Simulation summary

InAlN2 (space group No. 156) by DFT-HSE06 -> theoretical minimum direct energy gap 2.091 eV [observed: Al0.5In0.5N (alloy, wurtzite, P63mc): optical gap = 2.56 eV (film, sputtered on sapphire, degenerate n-type 10^20-10^21 cm-3, Burstein-Moss shifted)]